When the (Gd_Mo + Mo_Gd) defect complex in monoclinic MoGd2O6 (charge: 0) is calculated with r²SCAN, the antisite pair formation energy (nearby sites) is 2.42 eV.
When Ge on As's site in FeSi4As4 (P1) (site 1a at 0.33 0.23 0.77) is calculated with r2SCAN with HSE06 band edges (remark: further charges may be stable), the zero-phonon energy for electron capture at a centre of charge 0 is 0.90 eV, the relaxation energy for electron capture in charge state 0 is 0.11 eV, the mean energy of the phonons coupled to electron capture by a center of charge 0 is 38 meV, the lower limit on the Huang–Rhys factor for electron capture by a center of charge 0 is 2.9, the classical NMP barrier (e⁻ capture, initial charge state 0) is 1.40 eV and the vertical emission energy for radiative electron capture by the 0 state is 0.79 eV.
We ran HSE on a vacancy of Zn next to interstitial H in InGaZnO4 (P2/m) (an ordered alloy) (remark: the host may rearrange around v_Zn–H_i(+2); a lower state of v_Zn–H_i(+2) may be missing; the host may rearrange around v_Zn(+1); a lower state of v_Zn(+1) may be missing) and found that its complex binding energy for V_{Zn} (q = +1) + H_{i} (q = +1) -> (V_{Zn}–H_{i}) (q = +2) (isolated defects minus complex) is 0.71 eV.
We ran r2SCAN+rVV10 on a disordered solid solution of Pb0.371Ge0.629Te (R3m) and found that its mean nearest-neighbor Ge–Te bond distance is 3.09 angstrom and its mean nearest-neighbor Pb–Te bond distance is 3.22 angstrom.